Calculated properties

crystal; space group; case; method; minimum center-to-center spacing of two waveguides at a wavelength of 1550 nm [nm]
Mg2ZnN2; I4/mmm; -; MPB, on r2SCAN with the gap of HSE06; 2249
zinc-blende ZnS; F4̄3m, No. 216; -; MPB, on r2SCAN with the gap of HSE06; 1897
Ga₇Te₁₀ (gallium telluride); R32, No. 155; -; MPB, on r2SCAN+rVV10 with the gap of HSE06; 1191
NaGaTe₂ (sodium gallium telluride); I4̄2d, No. 122; -; MPB, on r2SCAN with the gap of HSE06; 1567
orthorhombic cadmium diphosphide; -; -; MPB, on r2SCAN with the gap of HSE06; 1257
AgMg2InSe4; Cm; -; MPB, on r2SCAN+rVV10 with the gap of HSE06; 1685
Mg₃ZnTe₄ (magnesium zinc telluride); I4̄2m, No. 121; -; MPB, on r2SCAN with the gap of HSE06; 1765
YAlSe₃ (yttrium aluminum selenide); Pnma, No. 62; -; MPB, on r2SCAN with the gap of HSE06; 1195
C1 N4 Sr4; Pnma, No. 62; -; MPB, on r2SCAN with the gap of HSE06; 1955
AgMgGaSe3; C222; -; MPB, on r2SCAN+rVV10 with the gap of HSE06; 1610
Cd8 Se7 Te1; F4̄3m, No. 216; gap: G0W0, wavelength: 1550, height: 310; MPB, on r2SCAN with the gap of G0W0@r2SCAN; 1614
Au8GeS6; Pna21; -; MPB, on r2SCAN with the gap of HSE06; 1268
LiBeSb (lithium beryllium antimonide); P6₃mc, No. 186; -; MPB, on r2SCAN with the gap of HSE06; 1007
ScInTe₃ (scandium indium telluride); R3m, No. 160; -; MPB, on r2SCAN with the gap of HSE06; 1150
Zn₂SiO₄ (zinc orthosilicate); I4̄2d, No. 122; -; MPB, on r2SCAN with the gap of HSE06; 3776
Ga3SiCN3; Pm; -; MPB, on r2SCAN with the gap of HSE06; 1891
K₂CuAs (potassium copper arsenide); Cmcm, No. 63; -; MPB, on r2SCAN with the gap of HSE06; 1494
Sb2 Se5 Sn2; Pnma, No. 62; -; MPB, on r2SCAN with the gap of HSE06; 717
Sr3N2; Ia-3; -; MPB, on r2SCAN with the gap of HSE06; 1711
AgMg₂InTe₄ (silver magnesium indium telluride); I4̄2m, No. 121; -; MPB, on r2SCAN+rVV10 with the gap of HSE06; 1517
SrBi₂Ta₂O₉ (SBT); I4/mmm, No. 139; gap: HSE06, wavelength: 1550, height: 310; MPB, on r2SCAN with the gap of HSE06; 1944
LiBeAs (lithium beryllium arsenide); P4/nmm, No. 129; -; MPB, on r2SCAN with the gap of HSE06; 1237
Ge1 Li1 Sb1 Se3; P3m1, No. 156; -; MPB, on r2SCAN+rVV10 with the gap of HSE06; 696
AgGaTe₂ (silver gallium ditelluride); I4̄2d, No. 122; -; MPB, on r2SCAN with the gap of HSE06; 1161